At the DFT-r2SCAN level, the (212) surface of CaMg3Cu (Pnma) shows a WF of 3.5 eV. According to DFT-r2SCAN, the (101) surface of Sc5Ge4 (Pnma) has a WF of 4.1 eV. At the DFT-r2SCAN level, the (01-12) surface of K4Au7Ge2 (R-3m) shows a WF of 2.7 eV. At the DFT-PBEsol level, the Tb2Ir2Hg (101) surface (C2/c) shows a WF of 3.8 eV. According to r²SCAN+rVV10, the Ni3B (021) surface (Pnma) (no spin) has a WF of 5.0 eV. At the r²SCAN+rVV10 level, the MgCu2-type LaAl2 (311) surface shows a WF of 3.3 eV. According to r²SCAN+rVV10, the La5Ge3N (120) surface (Pnma) has a WF of 2.7 eV. According to r²SCAN+D4, the BiZr4Te3 (11-22) surface (P-6m2) has a WF of 3.7 eV. According to DFT-r2SCAN, the V4SiC3 (10-12) surface (P6_3/mmc) has a WF of 3.9 eV. At the DFT-r2SCAN level, the SrTi2Nb2O6 (110) surface (P4/mmm) shows a WF of 3.2 eV. According to DFT-r2SCAN, the PrCuGe2 (110) surface (Cmcm) has a WF of 3.0 eV. At the DFT-r2SCAN level, the Hf2Ti3Si4 (11-3) surface (P2_1/c) shows a WF of 3.9 eV.